An O atom (bonded to 3 In and 1 Zn; 3.55 Å from the defect) at an O vacancy (charge 0; the missing O was bonded to 1 In and 3 Zn; nearest metals Zn at 1.7 Å, In at 1.8 Å, Zn at 2.1 Å, Zn at 2.2 Å and Zn at 3.2 Å) in amorphous In-Zn oxide (In:Zn = 1:5) was studied in r2SCAN (remark: such values missed their lab check; a learned potential made the glass; includes a lasting rearrangement of the glass), where its C_Q(¹⁷O) equals 1.97 MHz and its electric field gradient asymmetry parameter equals 0.76.

An ordered monolayer of the phosphonic acid C12H24F3O3P (R-PO(OH)2 → RPO3H* + ½ H2, R = 12,12,12-trifluorododecyl) on clean Ta(110) single-crystal surface (grafting density 3.26 molecules/nm², 1 per simulation cell) was studied in rev-vdW-DF2 (remark: this kind of calculation missed its lab check; such tilts were far too large), where its chain tilt angle from the surface normal equals 54 °.

The etch step O3(g) → O (on 1 Ti) + O2 (on 2 Ti) (O3 breaking its O-O bond) on bare TiN(100) (1.16 nm² cell) was studied in RPBE//r2SCAN+rVV10 (remark: not checked against measurements), where its E(TS) − E(adsorbed state) equals -0.02 eV, its transition-state energy relative to the separated reactants equals -3.67 eV and its transition-state energy relative to the final state, ETS − EFS equals 2.82 eV.

Within r2SCAN, the C_O defect in A-La2O3 (total magnetic moment 1 μB for q = +5 and 0 μB for q = +4, metastable configuration at q = +4) (remark: one charge is never the lowest (negative U); an unsure charge correction; the host also self-traps holes; from an extrapolated curve; such barriers missed their lab check, and real ones can be far lower) is found to have a classical barrier for hole capture at charge state +4 (configuration-coordinate diagram) of 0.01 eV.

Within rev-vdW-DF2, the reaction CH3N(CH)CHCH* → CH3NCH* + C2H2* on Co/Si-terminated CoSi2(110) is found to have a stretched C-N bond length in the TS geometry (bond breaking) of 1.92 Å, a magnitude of the imaginary frequency at the transition state in the rigid-slab approximation of 411 cm^-1, a q_ads(TS), net Bader charge of -2.50 e and a ZPE correction to Ea,fwd of -0.10 eV.

Within HSE06 on r2SCAN geometries, substitutional Ge on the In site at the P-core undissociated 60° dislocation in InP (space group F-43m) (Burgers vector 1/2⟨110⟩, line along ⟨110⟩, glide plane (111), core structure: glide set, with a 5/7 ring and a single period, one defect per 16.7 Å of line) (remark: not checked against measurements) is found to have a stable q (core site, EF 63% of the way from VBM to CBM) of 1 e and an equilibrium charge state q in the bulk for EF = E_VBM + 63% of Eg of 1 e.

a shorted capacitor of wurtzite Al0.86B0.14N (0001) between N-ended NbN(111) electrodes (8 cation planes thick, ordered alloy with zigzag chains of the rarer cation, rock-salt NbN strained to fit the film, single domain, at the interface that the polarization points away from) was studied in r2SCAN+rVV10 (remark: not checked against measurements; an electrode reconstructed; an interface reacted), where its vertical distance between the outermost film cations and the electrode's surface plane equals 3.34 Å, its buckling of the interfacial electrode plane equals 0.74 Å, its net Bader charge on the half of the electrode adjacent to the interface equals 3.35 e/nm², its mean Bader charge on the outermost nitrogen atoms of the film equals -2.17 e and its largest outward offset of the film's N from its terminal cation layer equals 0.84 Å.

An In atom (with a share of the trapped electrons; neighbours O at 2.11, 2.15, 2.26 and 2.31 Å; nearest metal In at 2.86 Å; 4.88 Å from the defect) at interstitial H (charge -1; as a hydroxyl; nearest metals Zn at 2.2 Å, Zn at 2.2 Å, Zn at 2.6 Å, In at 2.7 Å and In at 2.9 Å) in amorphous ternary oxide containing indium and zinc in a mole ratio of 1 to 2 was studied in r2SCAN (remark: a learned potential made the glass; it may ionize in a larger cell; metals trap two of the electrons, and in HSE06 such forms are almost never as stable as charge +1), where its excess s-electron population in the atomic sphere over that of the same atom in the absence of the defect equals 0.13.